Computed values

We ran ωB97M-V//ωB97X-D3(BJ) on the gas-phase dissociation AlCl2(OiPr)⁺ → AlCl2 + OiPr⁺ (rearranged) (remark: not checked against measurements) and found that its dissociation energy at 0 K is 0.70 eV.
When the gas-phase dissociation MoCl(PMe3)2⁺ → Mo(PMe3)2 + Cl⁺ is calculated with ωB97M-V//ωB97X-D3(BJ) (remark: not checked against measurements), the dissociation energy at 0 K is 12.73 eV.
We ran ωB97M-V//ωB97X-D3(BJ) on the gas-phase dissociation IrF(CO)2⁺ → Ir(CO)2⁺ + F (remark: not checked against measurements; a ground state's spin is unsure) and found that its dissociation energy at 0 K is 3.60 eV.
We ran ωB97M-V//ωB97X-D3(BJ) on the dissociation of NbO2(OH)⁺ into NbO2 and OH⁺ in the gas phase (remark: not checked against measurements) and found that its dissociation energy at 0 K is 7.88 eV.
We ran ωB97M-V//ωB97X-D3(BJ) on the gas-phase dissociation AsOCl3⁻ → AsCl3⁻ + O (remark: not checked against measurements) and found that its dissociation energy at 0 K is 3.92 eV.
We ran ωB97M-V//ωB97X-D3(BJ) on C2H4 elimination from gaseous LaCl3(C2H4)⁺ yielding LaCl3⁺ (remark: not checked against measurements) and found that its dissociation energy at 0 K is 1.22 eV.
When the gas-phase dissociation PGMEA⁻ (in loosely held pieces) → CH3OCH2CH(CH3)OCO⁻ + CH3 (parent molecule: 1-methoxy-2-propyl acetate) is calculated with ωB97M-V//ωB97X-D3(BJ) (remark: not checked against measurements; the ion is at best metastable), the dissociation energy at 0 K is 2.34 eV.
We ran ωB97M-V//ωB97X-D3(BJ) on loss of Br⁻ from gaseous AlBr2I⁻ to give AlBrI (remark: not checked against measurements) and found that its dissociation energy at 0 K is 2.43 eV.
When the gas-phase dissociation InH2I⁺ → InH2⁺ + I is calculated with ωB97M-V//ωB97X-D3(BJ) (remark: not checked against measurements), the dissociation energy at 0 K is 0.75 eV.
We ran ωB97M-V//ωB97X-D3(BJ) on the gas-phase dissociation Y(iPr-fmd)⁺ → Y⁺ + iPr-fmd (iPr-fmd: N,N'-diisopropylformamidinato) (remark: not checked against measurements; a ground state's spin is unsure; spin-contaminated) and found that its dissociation energy at 0 K is 5.75 eV.
When I atom loss from gas-phase FeI(CO)3⁻ to give Fe(CO)3⁻ is calculated with ωB97M-V//ωB97X-D3(BJ) (remark: not checked against measurements; a ground state's spin is unsure), the dissociation energy at 0 K is 3.73 eV.
When OH elimination from gaseous WF5(OH)⁺ yielding WF5⁺ is calculated with ωB97M-V//ωB97X-D3(BJ) (remark: not checked against measurements), the dissociation energy at 0 K is 1.26 eV.
We ran ωB97M-V//ωB97X-D3(BJ) on the gas-phase dissociation VS⁻ → V⁻ + S (remark: not checked against measurements; a ground state's spin is unsure; spin-contaminated) and found that its dissociation energy at 0 K is 5.01 eV.
When the gas-phase dissociation Ru(CO)4(NMe3)⁺ → Ru(CO)3(NMe3)⁺ + CO is calculated with ωB97M-V//ωB97X-D3(BJ) (remark: not checked against measurements; far from the other functionals), the dissociation energy at 0 K is 0.94 eV.
When the gas-phase dissociation GeMe2(NMe2)⁺ → GeMe(NMe2) + CH3⁺ is calculated with ωB97M-V//ωB97X-D3(BJ) (remark: not checked against measurements), the dissociation energy at 0 K is 5.48 eV.
We ran ωB97M-V//ωB97X-D3(BJ) on the gas-phase dissociation GaCl2(NEtMe)⁺ → GaCl2 + NEtMe⁺ (rearranged) (remark: not checked against measurements) and found that its dissociation energy at 0 K is 0.05 eV.